gaseous TiCpBr3, name: tribromo(cyclopentadienyl)titanium by ωB97X-D3(BJ) → min. Ti-C distance (centre to ligand) 2.314 Å, longest Ti–C distance from the central atom to a ligand 2.332 Å, Ti–Br distance (center to ligand) 2.356 Å, smallest angle between two Ti–Br bonds at the same Ti atom 103 deg, largest Br–Ti–Br bond angle 104 deg, lowest value of ∠Br–Ti–Cp 115 deg
removal of one chlorine atom from an isolated ScCl3(CO) molecule to leave ScCl2(CO) by PBE0-D3(BJ)//ωB97X-D3(BJ) (remark: not checked against measurements) → bond dissociation energy at 0 K 4.61 eV
gas-phase abstraction Cu(iPr-amd) + OH → Cu(CH3CH(CH3)NC(CH3)NC(CH3)CH3) + H2O, iPr-amd: N,N'-diisopropylacetamidinate by r²SCAN-D4//ωB97X-D3(BJ) (remark: the same calculation in ωB97M-V missed its lab check on transition metals' reaction enthalpies) → enthalpy of reaction at 298 K -186.8 kJ/mol
a-InGaZnO4 with a surface OH coverage of 6.9 per nm², bis(ethylcyclopentadienyl)ruthenium adsorbed on a full inhibitor layer of (dimethylamino)trimethylsilane (bound by SiMe3(NMe2) + H* → SiC3H9* + C2H7N; 3.4 per nm²), less one molecule per cell,, 1.16 nm² cell by transition-state theory on HSE06-D3(BJ)//r²SCAN+rVV10 (remark: not checked against measurements; one patch of a glass that a learned potential made; the slab has a lower form; with estimated vibrations) → k_B T² d ln k_des/dT for molecular desorption at 250 °C 0.68 eV, log10 k_des (k_des in s⁻¹) for desorption of the intact molecule at 150 °C 10.1, log10 k_des (k_des in s⁻¹) for desorption of the intact molecule at 250 °C 11.7, log10 k_des (k_des in s⁻¹) for desorption of the intact molecule at 350 °C 12.7
gas-phase dissociative ionization e⁻ + SeEtF → SeEt + F⁺ + 2 e⁻ by B2GP-PLYP-D3(BJ)//ωB97X-D3(BJ) (remark: not checked against measurements) → E_th (thermochemical, 0 K) 20.78 eV
gas-phase reaction Al(NEtMe)3 → AlH(NEtMe)2 + MeN=CHMe by transition-state theory on PBE0-D3(BJ) (remark: not checked against measurements; the saddle lies below the separated products) → decadic logarithm of k∞ in s⁻¹ at a temperature of 200 °C -3.6, decadic logarithm of k∞ in s⁻¹ at a temperature of 300 °C -0.7, decadic logarithm of k∞ in s⁻¹ at a temperature of 400 °C 1.3
scandium-doped wurtzite GaN (16.7% of cation sites) with dopants only in alternate basal planes, stress-free, Ga40Sc8N48 cell, single domain by r²SCAN+rVV10 (remark: not checked against measurements) → piezoelectric stress constant e33 1.08 C/m², piezoelectric stress constant e31 -0.45 C/m², piezoelectric stress constant e15 -0.31 C/m², effective piezoelectric stress coefficient e31,f of a clamped film -0.83 C/m²
NiAl (Pm-3m), interstitial Cl by r²SCAN + defect scattering theory (remark: not checked against measurements) → specific residual resistivity (dilute limit) 14.5 μΩ cm per at.%
hydrogen transfer from adsorbed CH3CH2CH2C to the Si-terminated (10-11) surface of hexagonal MoSi2 to form adsorbed CH3CH2CHC by RPBE//rev-vdW-DF2 → forward activation barrier from the adsorbed reactant 0.54 eV
gaseous YH3, name: yttrium trihydride by ωB97X-D3(BJ) → Y–H distance (center to ligand) 1.993 Å, angle subtended at Y by two H atoms 120 deg
clean (001) face of TiSi2 in the C54 structure, C atom (bonded to 3 H and Pt, and to Ti of the surface) of intact adsorbed Pt(MeCp)Me3, coverage 0.64 per nm² by r²SCAN ΔSCF on r²SCAN+rVV10 geometries (remark: not checked against measurements; the thin slab distorts; the surface is metastable, as it has a lower form; partly dissociated, with a bond stretched by over 18%; at best metastable, as a reacted form is lower) → ΔBE(C 1s) vs. C bonded to 3 H and Pt in MeCpPtMe3(g), after adding the work function Φ of the adsorbate-free surface -1.10 eV, initial-state part of the C 1s shift (relative to C bonded to 3 H and Pt in gaseous Pt(MeCp)Me3, after adding the adsorbate-free surface's work function) 1.28 eV, final-state (screening) part of the C 1s shift (relative to C bonded to 3 H and Pt in gaseous Pt(MeCp)Me3, after adding the adsorbate-free surface's work function) -2.38 eV
amorphous In-Ga-Zn oxide (In:Ga:Zn = 2:1:2), O atom (bonded to 1 In, 2 Ga and 1 Zn at 1.89 to 2.46 Å), defect-free, quenched sample 4 by LAK on r²SCAN geometries (remark: such values missed their lab check; a learned potential made the glass) → nuclear quadrupole coupling constant C_Q of ¹⁷O 3.53 MHz
(0001) face of beta-Si3N4 bearing 6.0 NH2 and 6.0 NH species per square nanometre, C atom (in C2H4O; bonded to H, O and C, and to N of the surface) of reacted MeCHO (turned into C2H6NO (with NH2 from the slab, on Si)), coverage 0.67 per nm² by r²SCAN ΔSCF on r²SCAN+rVV10 geometries (remark: not checked against measurements; other products may be lower) → core-level C 1s binding-energy shift (relative to C bonded to H, O and C in gaseous MeCHO) -2.95 eV, initial-state part of the C 1s shift (relative to C bonded to H, O and C in gaseous MeCHO) -1.07 eV, final-state (screening) part of the C 1s shift (relative to C bonded to H, O and C in gaseous MeCHO) -1.88 eV
amorphous indium gallium zinc oxide with an atomic ratio of In:Ga:Zn = 1:3:6, O atom (bonded to 1 Ga and 2 Zn; 3.47 Å from the defect) at interstitial H (charge -1; as H on metal; nearest metals Ga at 1.6 Å, In at 2.4 Å, Zn at 2.9 Å, Ga at 2.9 Å and Ga at 3.0 Å) by r²SCAN (remark: not checked against measurements; a learned potential made the glass; usually not the lowest form at this charge; without the cell's charged background, about 0.2 eV higher per unit of positive charge; with the core hole its sign may differ) → initial-state O 1s core-level shift (CLS) from the mean O binding energy in the defect-free film -0.44 eV, initial-state oxygen 1s core-electron binding energy minus that of the same atom without the defect -0.01 eV
CH3CHC adsorbate on TaSi2(10-12), Si-terminated by r²SCAN+rVV10//rev-vdW-DF2 (remark: the same calculation in rev-vdW-DF2 missed its lab check) → ΔE_form (ref. CH4(g) and H2(g)) 2.57 eV
neutral Cr atom interacting with a neutral Y atom in vacuum, lowest electronic state found, relative to the separate atoms by scalar-relativistic CCSD(T) (remark: not checked against measurements; less sure, as one determinant describes the pair poorly) → pair potential V(r) at r = 1.6 Å 5.396 eV
methylated amorphous SiO2 with 2.8 Si-CH3/nm² and 1.4 OH/nm² (model of SiOCH), reaction O-H* + Ru(EtCp)2 → O-Ru(EtCp)* + EtCpH (Ru(EtCp)2 = bis(ethylcyclopentadienyl)ruthenium) at a full inhibitor layer of (dimethylamino)trimethylsilane (bound by SiMe3(NMe2) + H* → SiC3H9* + C2H7N; 0.7 per nm²), 1.45 nm² cell, gas at 10 Pa by transition-state theory on r²SCAN+rVV10 (remark: not checked against measurements; one patch of a glass that a learned potential made; the slab may have a lower form; with estimated vibrations) → Arrhenius activation energy at 250 °C, relative to the adsorbed state 2.37 eV, log10(A / s⁻¹) for the reaction from the adsorbed state at 250 °C 13.2, log10 of the forward rate constant from the adsorbed state (s⁻¹) at 250 °C -9.7, log10 of the reverse rate constant in s⁻¹ at 250 °C 7.8, E_a for desorption of the gaseous product (Arrhenius, 250 °C) 1.31 eV, log10 of the frequency factor for desorption of the gaseous product in s⁻¹ at 250 °C 19.2
polar orthorhombic (Pca21) ZrO2 with Ba on 6.25% of the cation sites and W on 6.25% of the cation sites, stress-free, one quasi-random Zr28Ba2W2O64 cell, single domain, axis 1 the long one and 3 along the polarization as counted from fluorite by r²SCAN (remark: not checked against measurements; the polar phase is strongly distorted; functionals disagree widely) → piezoelectric stress constant e33 -4.76 C/m²
N_O defect in a-In-Zn-O (In/Zn = 1/1), at an O site originally bonded to Zn at 1.97 Å, Zn at 1.98 Å, Zn at 2.02 Å, In at 2.21 Å, Fermi level at the conduction band minimum, against ½N2 and ½O2 by HSE (remark: a learned potential made the glass; not checked against measurements, and a related check on crystals missed; a single hole may be bound too weakly; one site in one model) → formation energy in charge state 0 4.81 eV
Al3Sc (Pm-3m, cubic), freestanding 1.88-nm-thick (110)-oriented thin film, 13 atomic layers, both faces Al-terminated, 300 K, current along [001], by projection on atomic spheres by r²SCAN → proportion of the total ballistic conductance G_bal in atomic plane 1 from the top (a plane of aluminum) 5.0 %, fraction of the ballistic conductance carried by layer 2 from the top (Al/Sc) 14.1 %, proportion of the total ballistic conductance G_bal in atomic plane 3 from the top (a plane of aluminum) 3.3 %, fraction of the ballistic conductance carried by layer 4 from the top (Al/Sc) 12.0 %, proportion of the total ballistic conductance G_bal in atomic plane 5 from the top (a plane of aluminum) 3.2 %, fraction of the ballistic conductance carried by layer 6 from the top (Al/Sc) 11.0 %
the aqueous cleavage of the Si-O bond of SiF3-OPO(OH)2 (a cluster model of phosphosilicate glass) by OH⁻, 3 further explicit waters, etchant at 1 mol/L, associative path by ωB97M-V/SMD//B3LYP-D4 (remark: this method missed its lab check) → gas-phase electronic contribution to the activation free energy at 25 °C -18.6 kJ/mol, continuum solvation term of the activation Gibbs energy ΔG‡ at 25 °C 49.9 kJ/mol, zero-point vibrational energy (ZPVE) contribution to the Gibbs energy of activation at 25 °C -3.5 kJ/mol, thermal enthalpy term in the activation free energy at 25 °C -1.1 kJ/mol, contribution of the entropy of activation to ΔG‡ at 25 °C (−TΔS‡) 1.6 kJ/mol
RuOF3(ads) → RuOF2(ads) + F(ads) on the Ru(0001) surface by harmonic transition-state theory on r²SCAN+rVV10//rev-vdW-DF2 (remark: the same calculation in rev-vdW-DF2 missed its lab check on barriers) → log10 of the rate constant of the forward reaction in s⁻¹ at 200 °C 7.4, log10 of the rate constant of the forward reaction in s⁻¹ at 300 °C 8.3, log10 of the rate constant of the forward reaction in s⁻¹ at 400 °C 8.9, log10 of the reverse reaction rate per site in s⁻¹ at unit coverages and 300 °C 6.4
isolated Cu adatom on Cu(100) with 0.25 ML of Sn substituted into the surface layer by RPBE (remark: the same calculation in r2SCAN+rVV10 missed its lab check on metal adatoms; the adatom is partly embedded, or the surface buckles under it; the added element's arrangement is assumed) → energy of adsorption from the free atom (negative for stable adsorption) -2.234 eV
second intermediate in the aqueous cleavage of the Si-O bond of Si(OH)3-OAl(OH)3⁻ (a cluster model of a silicate of Al) by HF with H3O⁺, 3 further explicit waters, etchant at 1 mol/L, its parts already together, associative path; at this point: adduct by B3LYP-D4/C-PCM → silicon–oxygen separation along the bond to the leaving group 1.608 Å, new Si–F bond length 1.720 Å, angle between the newly formed bond and the leaving-group bond 97 deg